Simulation summary

[PBE0] AuK5O2Te (P4/mmm, #123): calculated maximum gap around the Fermi energy = 3.162 eV, calculated energy gap between occupied and unoccupied states = 3.162 eV
[DFT-r2SCAN] RuLaBa2O6 (P-1, #2), strontium dopant on a lanthanum site (Sr_La), on 1 of 4 sublattice sites (remark: not the ground state): net magnetic moment of the simulation cell (spin only) = 11 μ_B, largest atomic spin magnetic moment = 1.675 μ_B
[DFT-PBEsol] Sn2Ni3CoY4 (Cm, #8): DOS within ~0.4 eV of E_F = 0.743 states/eV per atom, mixing energy relative to Y2Ni2Sn and Y2Co2Sn in the Cmmm structure = 5.107 meV/atom
[PET-MAD-S 1.6 (machine-learned potential)] PtMg2Sr (R3m, #160), (11-20)-oriented surface, thickness t = 11.5 Å: specific surface energy = 0.75 J/m²